Relaxed structures from a DFT study of interstitial H near the interface of amorphous HfO2 on monolayer WS2

They can include metastable forms and reference structures, such as a clean host or a free molecule. Learned potentials proposed many of the starting structures, and made any amorphous part.

A periodic cell (H9Hf46O96S32W16, charge -1), relaxed in r2SCAN+rVV10:
199
Lattice="12.6808 0 0 0 10.9819 0 0 0 19.6542" pbc="T T T"
S 7.926 1.47 1.437
S 11.152 1.475 1.431
S 9.546 4.201 1.445
S 11.139 6.936 1.43
S 0.068 9.7 1.435
S 9.55 9.704 1.434
S 1.639 1.473 1.476
S 4.771 1.482 1.51
S 0.061 4.208 1.462
S 3.211 4.227 1.534
S 6.342 4.226 1.493
S 1.641 6.954 1.491
S 7.922 6.952 1.472
S 3.222 9.711 1.501
S 6.355 9.714 1.511
S 4.764 6.986 1.555
W 0.035 0.545 3.011
W 9.554 0.557 2.969
W 7.958 3.307 3.007
W 11.134 3.298 3.011
W 0.037 6.038 3.025
W 9.538 6.038 2.998
W 1.622 8.788 3.041
W 7.96 8.79 3.026
W 11.149 8.78 2.979
W 3.193 0.555 3.068
W 6.371 0.562 3.054
W 1.617 3.293 3.064
W 4.788 3.304 3.085
W 6.366 6.049 3.071
W 3.198 6.05 3.099
W 4.788 8.804 3.096
S 8.012 1.472 4.539
S 11.11 6.956 4.545
S 9.575 9.701 4.529
S 1.578 1.451 4.603
S 4.781 1.465 4.635
S 11.107 1.461 4.561
S 0.013 4.215 4.599
S 6.401 4.212 4.623
S 9.548 4.216 4.574
S 1.591 6.966 4.628
S 7.981 6.964 4.597
S 0.023 9.695 4.571
S 3.181 9.708 4.638
S 6.404 9.716 4.633
S 3.196 4.209 4.658
S 4.796 6.965 4.662
H 7.092 1.752 6.692
H 9.161 10.155 6.729
H 6.345 1.634 6.771
H 11.2 7.453 7.01
O 2.417 2.06 7.251
O 11.63 10.717 7.301
O 11.932 2.572 7.369
H 6.217 5.41 7.442
O 12.086 7.568 7.374
O 8.966 10.849 7.37
O 1.525 4.764 7.625
O 6.611 6.294 7.555
Hf 10.443 1.364 7.695
O 3.55 6.602 7.671
O 5.284 3.859 7.839
O 4.198 9.793 7.848
O 1.787 9.801 7.972
O 8.887 2.772 8.175
Hf 0.925 2.861 8.337
Hf 3.533 4.69 8.301
O 10.964 5.061 8.304
Hf 3.018 0.549 8.37
O 5.052 1.077 8.372
Hf 12.499 9.392 8.376
O 7.45 8.956 8.514
Hf 0.056 5.855 8.584
Hf 3.142 8.22 8.65
Hf 6.637 2.625 8.711
Hf 5.862 10.197 8.902
O 1.212 7.528 9.109
O 7.393 0.634 9.328
O 0.936 1.129 9.314
Hf 7.101 7.018 9.278
O 9.011 6.424 9.387
O 10.583 8.809 9.413
Hf 8.986 10.032 9.447
O 10.38 0.659 9.54
Hf 9.524 4.359 9.47
O 2.882 3.175 9.611
O 7.377 4.423 9.616
O 5.184 8.065 9.598
O 0.473 4.25 9.892
O 3.616 5.519 10.191
O 3.037 0.177 10.377
O 0.289 9.738 10.359
O 10.995 3.157 10.545
O 12.107 6.537 10.481
O 5.878 2.533 10.569
O 2.955 8.297 10.79
O 5.654 10.539 10.84
Hf 10.101 7.302 10.932
O 8.332 8.5 10.875
O 8.417 2.618 11.129
O 6.397 6.215 11.137
Hf 1.037 0.524 11.204
Hf 0.755 7.986 11.179
Hf 4.516 6.961 11.311
Hf 10.173 1.568 11.371
O 10.144 5.305 11.352
O 8.76 10.889 11.374
Hf 6.977 1.041 11.479
Hf 2.86 3.962 11.474
Hf 6.766 4.145 11.597
Hf 12.075 4.645 11.62
Hf 3.902 10.158 11.9
O 1.407 5.351 11.998
O 1.681 2.286 12.12
O 11.507 8.255 12.147
O 11.928 0.765 12.259
O 4.792 4.213 12.327
O 5.12 8.575 12.53
O 1.914 10.2 12.502
Hf 8.152 9.263 12.787
O 9.162 7.358 13.017
O 1.394 7.846 13.044
O 4.4 0.585 13.124
O 6.727 2.405 13.124
O 8.114 4.65 13.087
O 3.646 6.518 13.147
O 7.015 10.835 13.233
O 9.693 1.659 13.367
O 12.177 3.559 13.381
O 9.838 9.798 13.572
O 2.692 3.982 13.723
O 12.08 6.131 13.671
Hf 1.688 6.037 13.992
Hf 10.946 7.908 14.071
Hf 11.07 0.326 14.178
Hf 1.209 2.572 14.157
O 5.923 5.919 14.222
Hf 8.424 2.984 14.328
Hf 7.951 6.26 14.426
Hf 4.912 7.702 14.36
O 7.078 8.288 14.432
Hf 1.498 9.415 14.402
Hf 5.791 0.861 14.493
Hf 4.55 4.42 14.464
O 12.143 9.543 14.596
O 1.597 0.512 14.691
O 3.459 9.078 14.861
O 4.684 2.472 15.183
Hf 11.46 4.754 15.183
O 9.891 6.145 15.166
O 0.837 4.536 15.339
O 12.334 1.742 15.382
O 1.285 7.5 15.397
O 10.079 3.25 15.508
O 3.355 5.808 15.486
O 7.421 1.761 15.601
O 7.704 4.501 15.554
O 5.608 10.281 15.738
O 10.079 0.512 15.861
O 9.791 8.693 15.923
O 2.159 2.567 16.136
O 11.887 6.538 16.419
O 5.145 7.77 16.388
O 7.745 6.9 16.512
O 5.188 4.472 16.644
Hf 6.991 8.864 16.615
Hf 1.179 0.697 16.74
O 1.548 9.645 16.669
Hf 3.804 9.487 16.873
Hf 11.117 2.072 17.072
Hf 4.129 2.438 17.137
Hf 10.069 7.09 17.128
O 11.726 4.076 17.188
O 7.971 10.498 17.235
O 3.241 0.507 17.336
Hf 1.122 3.963 17.313
Hf 0.729 7.708 17.257
O 11.973 0.101 17.446
Hf 7.099 5.044 17.363
Hf 10.155 10.158 17.406
Hf 3.706 5.966 17.457
Hf 7.644 1.531 17.562
O 2.973 7.889 17.831
O 1.525 5.905 17.864
O 5.697 1.566 17.975
O 0.445 2.195 18.045
O 11.504 8.442 17.959
O 3.14 3.98 18.08
O 9.653 1.257 18.244
O 7.742 3.419 18.191
O 5.556 9.359 18.195
O 9.079 5.638 18.255
O 8.846 8.47 18.296
O 5.57 6.091 18.535
H 9.462 4.842 18.641
H 5.768 10.205 18.615
H 5.717 6.948 18.958
H 8.701 8.238 19.219

A periodic cell (H9Hf46O96S32W16, charge +1), relaxed in r2SCAN+rVV10:
199
Lattice="12.6808 0 0 0 10.9819 0 0 0 19.6542" pbc="T T T"
S 1.419 1.457 1.516
S 4.57 1.461 1.522
S 7.739 1.455 1.492
S 10.934 1.462 1.518
S 2.995 4.198 1.544
S 6.155 4.194 1.506
S 9.351 4.18 1.505
S 12.523 4.185 1.51
S 1.424 6.94 1.501
S 7.741 6.943 1.489
S 10.93 6.925 1.47
S 4.559 6.966 1.538
S 3.011 9.705 1.509
S 6.158 9.703 1.525
S 9.343 9.712 1.492
S 12.533 9.698 1.47
W 9.334 6.026 3.043
W 10.944 8.767 3.019
W 2.991 0.542 3.09
W 6.165 0.545 3.08
W 9.33 0.548 3.058
W 12.514 0.526 3.068
W 1.412 3.279 3.1
W 4.585 3.286 3.092
W 7.752 3.285 3.057
W 10.933 3.288 3.085
W 2.995 6.034 3.094
W 6.164 6.034 3.062
W 12.516 6.027 3.057
W 1.421 8.772 3.055
W 4.583 8.788 3.092
W 7.747 8.774 3.054
S 1.39 1.435 4.642
S 10.909 1.439 4.639
S 7.751 1.463 4.634
S 6.185 4.214 4.628
S 9.333 4.208 4.628
S 12.509 4.218 4.647
S 4.594 6.95 4.644
S 7.756 6.946 4.618
S 10.912 6.946 4.587
S 1.407 6.951 4.638
S 2.987 9.687 4.648
S 6.182 9.693 4.648
S 9.355 9.665 4.569
S 12.514 9.662 4.598
S 4.583 1.452 4.651
S 3.007 4.205 4.667
H 9.068 10.134 6.673
H 11.309 7.333 6.948
O 2.606 1.959 7.201
H 4.65 2.763 7.247
H 9.05 3.315 7.162
O 11.946 10.617 7.301
O 12.169 2.557 7.403
O 12.159 7.425 7.398
O 9.194 10.777 7.382
H 6.398 5.298 7.531
O 3.436 6.774 7.466
Hf 10.815 1.176 7.59
O 5.206 3.51 7.555
O 1.685 4.798 7.668
O 4.285 9.706 7.857
O 8.997 2.753 7.955
O 5.925 5.998 7.996
O 1.88 9.701 8.024
Hf 3.723 4.962 8.202
Hf 3.083 0.404 8.326
O 5.183 0.999 8.272
Hf 1.215 2.853 8.315
O 11.032 4.929 8.424
O 7.521 8.901 8.453
Hf 12.623 9.209 8.455
Hf 0.121 5.774 8.613
Hf 6.67 2.414 8.733
Hf 3.207 8.179 8.745
Hf 5.941 10.114 8.897
O 1.255 7.471 9.152
O 7.5 0.611 9.255
O 1.157 1.129 9.313
Hf 7.095 7.017 9.345
O 8.994 6.353 9.386
O 10.661 8.769 9.404
Hf 9.08 10.007 9.396
O 10.49 0.652 9.471
O 3.118 3.325 9.473
O 7.385 4.3 9.509
Hf 9.566 4.335 9.625
O 5.261 8.087 9.657
O 0.727 4.201 10.021
O 3.592 5.757 10.028
O 3.192 0.086 10.322
O 0.414 9.67 10.394
O 5.914 2.461 10.539
O 12.118 6.488 10.457
O 11.113 3.166 10.596
O 8.368 8.483 10.829
O 5.816 10.533 10.834
Hf 10.144 7.299 10.939
O 3.027 8.244 10.916
O 8.531 2.604 10.967
O 6.503 6.216 11.129
Hf 1.158 0.482 11.211
Hf 0.823 7.869 11.244
Hf 10.302 1.529 11.328
Hf 2.729 4.036 11.308
O 8.852 10.875 11.316
O 10.176 5.294 11.385
Hf 4.566 6.854 11.443
Hf 7.091 1.03 11.501
Hf 6.754 4.135 11.546
Hf 12.137 4.663 11.668
Hf 4.026 10.102 11.873
O 1.454 5.572 11.962
O 1.767 2.313 12.051
O 4.759 4.476 12.116
O 11.555 8.223 12.12
O 12.032 0.746 12.221
O 5.277 8.545 12.497
O 2.072 10.262 12.535
Hf 8.214 9.269 12.771
O 6.772 2.46 13.031
O 8.114 4.667 13.02
O 9.222 7.371 12.985
O 4.54 0.557 13.071
O 1.411 7.916 13.107
O 9.754 1.682 13.291
O 3.697 6.616 13.29
O 7.159 10.893 13.257
O 12.28 3.571 13.367
O 9.911 9.809 13.532
O 2.73 4.055 13.62
O 12.13 6.137 13.655
Hf 1.733 6.089 14.037
Hf 1.31 2.603 14.145
Hf 11.005 7.941 14.077
Hf 11.136 0.356 14.164
O 5.965 5.978 14.203
Hf 8.49 3.02 14.286
Hf 8.011 6.275 14.401
Hf 5.045 7.824 14.399
O 7.187 8.317 14.437
Hf 1.574 9.47 14.428
Hf 5.847 0.875 14.492
Hf 4.561 4.511 14.454
O 12.207 9.585 14.572
O 1.689 0.561 14.688
O 3.526 9.108 14.877
O 4.744 2.528 15.11
O 9.952 6.178 15.143
Hf 11.517 4.782 15.193
O 0.891 4.557 15.326
O 12.408 1.77 15.353
O 1.355 7.536 15.434
O 7.489 1.795 15.537
O 10.143 3.272 15.456
O 7.774 4.527 15.512
O 3.329 5.726 15.554
O 5.681 10.24 15.667
O 10.142 0.544 15.83
O 9.88 8.716 15.902
O 2.242 2.619 16.11
O 11.945 6.566 16.416
O 5.208 7.773 16.425
O 7.818 6.918 16.495
O 5.255 4.506 16.604
Hf 7.069 8.884 16.649
Hf 1.258 0.74 16.736
O 1.609 9.685 16.68
Hf 3.86 9.511 16.894
Hf 11.192 2.095 17.052
Hf 4.207 2.491 17.093
Hf 10.127 7.114 17.126
O 11.787 4.098 17.172
O 8.048 10.534 17.182
O 3.321 0.547 17.301
Hf 1.197 4.002 17.303
Hf 7.168 5.067 17.342
Hf 0.787 7.736 17.289
O 12.04 0.134 17.42
Hf 10.226 10.188 17.384
Hf 7.726 1.567 17.507
Hf 3.769 5.99 17.491
O 3.026 7.918 17.847
O 5.775 1.574 17.891
O 1.577 5.93 17.895
O 0.52 2.231 18.022
O 11.55 8.468 17.965
O 3.217 4 18.083
O 9.721 1.28 18.214
O 7.809 3.441 18.158
O 5.621 9.462 18.172
O 9.134 5.663 18.25
O 8.883 8.507 18.269
O 5.648 6.057 18.549
H 5.81 10.34 18.538
H 9.512 4.877 18.662
H 5.814 6.836 19.093
H 8.75 8.31 19.202

A periodic cell (H9Hf46O96S32W16, charge +1), relaxed in r2SCAN+rVV10:
199
Lattice="12.6808 0 0 0 10.9819 0 0 0 19.6542" pbc="T T T"
S 1.386 1.41 1.528
S 4.535 1.415 1.535
S 7.705 1.41 1.498
S 10.903 1.414 1.526
S 9.316 4.136 1.508
S 12.492 4.141 1.517
S 6.119 4.153 1.513
S 1.393 6.895 1.513
S 4.526 6.916 1.547
S 7.706 6.897 1.491
S 10.9 6.882 1.477
S 2.977 9.659 1.521
S 6.123 9.656 1.533
S 9.311 9.666 1.502
S 12.5 9.653 1.483
S 2.96 4.153 1.553
W 9.301 5.984 3.045
W 10.911 8.721 3.03
W 2.956 0.495 3.102
W 6.134 0.498 3.087
W 9.296 0.503 3.064
W 12.481 0.481 3.079
W 1.379 3.233 3.109
W 4.552 3.244 3.101
W 7.716 3.242 3.063
W 10.899 3.245 3.088
W 2.963 5.986 3.106
W 6.134 5.989 3.075
W 12.482 5.981 3.067
W 1.387 8.727 3.068
W 4.55 8.739 3.1
W 7.716 8.726 3.059
S 7.718 1.42 4.639
S 10.871 1.398 4.641
S 6.15 4.166 4.641
S 9.299 4.167 4.63
S 1.373 6.904 4.65
S 7.73 6.903 4.62
S 10.876 6.898 4.596
S 9.32 9.62 4.58
S 12.479 9.617 4.611
S 1.355 1.392 4.654
S 4.551 1.409 4.659
S 2.973 4.157 4.677
S 12.472 4.171 4.653
S 4.563 6.902 4.657
S 2.955 9.639 4.658
S 6.152 9.645 4.656
H 8.983 10.123 6.692
H 11.191 7.332 7.038
H 4.96 1.341 7.143
H 9.027 3.437 7.188
O 2.493 1.96 7.279
O 11.878 10.62 7.308
O 12.067 2.556 7.373
H 6.291 5.441 7.38
O 12.073 7.445 7.416
O 9.118 10.791 7.375
Hf 10.728 1.172 7.558
O 1.606 4.725 7.643
O 6.708 6.301 7.552
O 3.651 6.575 7.624
O 5.365 3.828 7.803
O 1.825 9.666 7.946
O 4.241 9.788 7.886
O 8.927 2.847 7.957
O 5.208 1.119 8.058
Hf 3.618 4.69 8.29
Hf 2.876 0.372 8.364
Hf 1.05 2.84 8.377
O 11.004 4.945 8.37
O 7.54 8.942 8.492
Hf 12.561 9.21 8.451
Hf 0.099 5.774 8.601
Hf 6.73 2.693 8.715
Hf 3.233 8.14 8.659
Hf 5.961 10.126 8.844
O 1.29 7.447 9.088
O 7.41 0.667 9.238
O 1.001 1.054 9.303
Hf 7.192 6.982 9.292
O 9.124 6.44 9.438
O 10.663 8.848 9.441
Hf 9.059 10.056 9.426
O 10.426 0.717 9.456
O 2.963 3.194 9.601
O 7.454 4.479 9.582
O 5.287 8.054 9.577
Hf 9.609 4.412 9.653
O 0.579 4.222 9.951
O 3.695 5.553 10.155
O 3.133 0.167 10.338
O 0.439 9.657 10.377
O 5.916 2.56 10.501
O 12.149 6.53 10.457
O 11.086 3.192 10.629
O 3.044 8.266 10.787
O 5.728 10.558 10.751
O 8.494 2.644 10.947
O 8.408 8.532 10.872
Hf 10.184 7.352 10.988
O 6.486 6.225 11.143
Hf 1.115 0.503 11.235
Hf 0.867 7.886 11.213
Hf 10.257 1.564 11.337
Hf 4.598 6.949 11.346
O 8.81 10.935 11.318
Hf 7.027 1.057 11.435
O 10.227 5.34 11.428
Hf 2.893 4 11.457
Hf 6.805 4.165 11.606
Hf 12.17 4.673 11.685
Hf 4.004 10.173 11.884
O 1.491 5.471 11.972
O 1.755 2.296 12.104
O 11.994 0.745 12.206
O 11.622 8.252 12.156
O 4.845 4.275 12.29
O 5.224 8.603 12.501
O 2.05 10.25 12.52
Hf 8.226 9.295 12.788
O 4.552 0.653 13.015
O 6.836 2.445 13.038
O 9.258 7.396 13.017
O 8.174 4.678 13.054
O 1.495 7.895 13.07
O 3.738 6.562 13.179
O 7.1 10.878 13.194
O 9.768 1.708 13.307
O 12.287 3.575 13.398
O 9.926 9.836 13.533
O 2.755 4.035 13.691
O 12.174 6.147 13.668
Hf 1.769 6.081 14.026
Hf 11.037 7.945 14.096
Hf 11.144 0.37 14.169
Hf 1.314 2.598 14.174
O 6.001 5.962 14.214
Hf 8.513 3.026 14.317
Hf 8.036 6.293 14.422
Hf 5.02 7.769 14.367
O 7.171 8.323 14.421
Hf 1.584 9.457 14.422
Hf 5.873 0.896 14.473
Hf 4.613 4.483 14.477
O 12.225 9.6 14.577
O 1.704 0.552 14.694
O 3.544 9.113 14.855
O 4.76 2.509 15.147
Hf 11.546 4.785 15.202
O 9.977 6.172 15.157
O 12.422 1.765 15.374
O 0.923 4.57 15.352
O 1.353 7.54 15.411
O 10.165 3.273 15.485
O 7.788 4.536 15.534
O 3.409 5.824 15.508
O 7.493 1.794 15.552
O 5.689 10.3 15.681
O 10.152 0.55 15.837
O 9.902 8.717 15.899
O 2.248 2.606 16.137
O 11.965 6.571 16.42
O 5.228 7.803 16.392
O 7.834 6.934 16.497
O 5.269 4.508 16.621
Hf 7.068 8.898 16.625
Hf 1.264 0.731 16.747
O 1.625 9.68 16.67
Hf 3.88 9.52 16.876
Hf 11.201 2.099 17.069
Hf 4.217 2.473 17.122
Hf 10.146 7.118 17.134
O 11.805 4.102 17.188
O 8.058 10.536 17.181
O 3.326 0.541 17.324
Hf 1.209 3.996 17.325
Hf 0.805 7.739 17.28
O 12.048 0.131 17.431
Hf 7.183 5.077 17.357
Hf 10.235 10.189 17.386
Hf 7.728 1.564 17.528
Hf 3.786 5.999 17.479
O 3.049 7.923 17.831
O 5.784 1.579 17.941
O 1.604 5.936 17.881
O 0.525 2.224 18.04
O 11.574 8.468 17.966
O 3.233 4.01 18.08
O 9.726 1.28 18.224
O 7.816 3.445 18.166
O 5.634 9.45 18.167
O 9.148 5.669 18.256
O 8.912 8.515 18.271
O 5.657 6.098 18.539
H 5.824 10.319 18.553
H 9.525 4.884 18.67
H 5.819 6.896 19.058
H 8.785 8.334 19.208

A periodic cell (H9Hf46O96S32W16, charge +1), relaxed in r2SCAN+rVV10:
199
Lattice="12.6808 0 0 0 10.9819 0 0 0 19.6542" pbc="T T T"
S 10.854 6.929 1.443
S 12.453 9.699 1.436
S 1.342 1.455 1.479
S 4.508 1.464 1.481
S 7.669 1.458 1.467
S 10.856 1.464 1.487
S 2.928 4.207 1.5
S 6.088 4.199 1.479
S 9.273 4.183 1.481
S 12.442 4.193 1.469
S 1.35 6.944 1.467
S 7.668 6.942 1.462
S 4.495 6.963 1.505
S 2.942 9.699 1.467
S 6.089 9.705 1.498
S 9.269 9.716 1.467
W 2.932 0.538 3.038
W 12.429 0.521 3.033
W 9.257 0.55 3.033
W 1.339 3.294 3.047
W 7.677 3.287 3.035
W 6.093 6.034 3.042
W 9.261 6.03 3.017
W 12.441 6.029 3.025
W 1.347 8.777 3.019
W 7.677 8.773 3.026
W 10.87 8.769 2.993
W 6.093 0.547 3.051
W 4.513 3.289 3.054
W 10.86 3.291 3.053
W 2.925 6.038 3.058
W 4.511 8.786 3.058
S 9.282 9.667 4.547
S 1.32 1.44 4.566
S 10.834 1.445 4.607
S 4.509 1.456 4.616
S 7.677 1.463 4.609
S 2.932 4.209 4.623
S 6.103 4.21 4.608
S 9.261 4.212 4.601
S 12.44 4.218 4.61
S 10.841 6.947 4.561
S 1.335 6.956 4.602
S 4.519 6.952 4.619
S 7.686 6.95 4.592
S 2.917 9.691 4.607
S 6.109 9.692 4.618
S 12.441 9.663 4.568
H 2.151 1.962 6.351
H 8.977 10.083 6.704
H 11.239 7.442 6.95
H 8.991 3.401 7.179
O 2.475 2.114 7.256
O 11.862 10.649 7.272
O 12.064 2.534 7.397
H 6.254 5.41 7.425
O 12.104 7.511 7.374
O 9.113 10.763 7.374
Hf 10.679 1.183 7.563
O 6.672 6.278 7.561
O 3.584 6.592 7.648
O 1.526 4.72 7.668
O 5.274 3.843 7.808
O 8.927 2.794 7.936
O 4.258 9.787 7.888
O 1.878 9.786 8.009
O 5.111 1.073 8.307
Hf 3.547 4.705 8.29
Hf 3.082 0.48 8.433
O 10.998 4.953 8.379
Hf 12.608 9.285 8.431
O 7.531 8.947 8.505
Hf 0.917 2.901 8.555
Hf 0.055 5.847 8.586
Hf 6.555 2.577 8.688
Hf 3.217 8.19 8.672
Hf 5.952 10.177 8.892
O 1.254 7.517 9.082
O 7.457 0.656 9.269
O 1.055 1.079 9.326
Hf 7.17 7.004 9.276
O 9.085 6.402 9.444
O 10.674 8.827 9.428
Hf 9.067 10.034 9.43
O 10.441 0.705 9.459
O 2.918 3.129 9.582
O 7.44 4.377 9.575
Hf 9.574 4.373 9.647
O 5.259 8.045 9.594
O 0.554 4.284 9.982
O 3.662 5.497 10.175
O 3.154 0.136 10.379
O 0.401 9.692 10.386
O 12.15 6.539 10.475
O 5.914 2.518 10.55
O 11.112 3.168 10.612
O 3.024 8.244 10.796
O 5.761 10.538 10.822
O 8.41 8.515 10.873
O 8.534 2.637 11.03
Hf 10.173 7.331 10.972
O 6.471 6.194 11.113
Hf 1.13 0.48 11.248
Hf 0.838 7.927 11.213
Hf 4.585 6.921 11.329
O 8.848 10.908 11.336
Hf 10.282 1.547 11.354
O 10.212 5.317 11.413
Hf 7.077 1.046 11.46
Hf 2.911 3.955 11.482
Hf 6.817 4.141 11.587
Hf 12.149 4.676 11.724
Hf 4.026 10.135 11.928
O 1.491 5.39 12.01
O 1.761 2.269 12.113
O 12.014 0.729 12.235
O 11.599 8.249 12.161
O 4.851 4.239 12.297
O 5.227 8.551 12.51
O 2.041 10.193 12.517
Hf 8.225 9.264 12.793
O 9.249 7.365 13.016
O 4.506 0.596 13.097
O 6.828 2.415 13.066
O 8.174 4.652 13.06
O 1.466 7.848 13.07
O 3.725 6.529 13.165
O 7.108 10.853 13.21
O 9.779 1.67 13.329
O 12.269 3.532 13.407
O 12.145 6.102 13.643
O 9.918 9.802 13.559
O 2.774 3.98 13.706
Hf 1.782 6.042 14.024
Hf 11.027 7.912 14.098
Hf 11.145 0.332 14.183
Hf 1.306 2.561 14.179
O 6.001 5.919 14.209
Hf 8.512 2.995 14.319
Hf 8.033 6.259 14.422
Hf 5.008 7.711 14.37
O 7.164 8.289 14.425
Hf 1.58 9.415 14.424
Hf 5.883 0.861 14.493
Hf 4.629 4.429 14.48
O 12.222 9.555 14.592
O 1.687 0.513 14.693
O 3.546 9.079 14.85
O 4.771 2.472 15.171
Hf 11.54 4.75 15.202
O 9.97 6.137 15.159
O 0.922 4.536 15.344
O 12.419 1.733 15.388
O 1.366 7.5 15.411
O 10.162 3.244 15.5
O 7.783 4.501 15.539
O 3.428 5.796 15.497
O 7.505 1.763 15.571
O 5.693 10.271 15.706
O 10.155 0.515 15.854
O 9.889 8.686 15.911
O 2.245 2.567 16.138
O 11.965 6.55 16.398
O 5.227 7.766 16.391
O 7.83 6.899 16.502
O 5.27 4.476 16.632
Hf 7.073 8.864 16.621
Hf 1.259 0.695 16.75
O 1.625 9.643 16.669
Hf 3.884 9.485 16.873
Hf 11.199 2.07 17.078
Hf 4.215 2.432 17.135
Hf 10.147 7.083 17.133
O 11.808 4.078 17.191
O 8.058 10.5 17.205
O 3.322 0.504 17.331
Hf 1.209 3.962 17.32
Hf 0.807 7.706 17.275
O 12.049 0.098 17.448
Hf 7.18 5.045 17.36
Hf 10.233 10.155 17.399
Hf 7.728 1.532 17.544
Hf 3.789 5.966 17.473
O 3.051 7.889 17.83
O 1.604 5.902 17.874
O 5.782 1.545 17.957
O 0.523 2.195 18.044
O 11.579 8.428 17.968
O 3.23 3.977 18.079
O 9.726 1.252 18.236
O 7.811 3.415 18.18
O 5.637 9.393 18.173
O 9.151 5.634 18.255
O 8.919 8.473 18.28
O 5.655 6.084 18.539
H 5.834 10.258 18.564
H 9.529 4.841 18.654
H 5.814 6.918 18.998
H 8.78 8.265 19.21
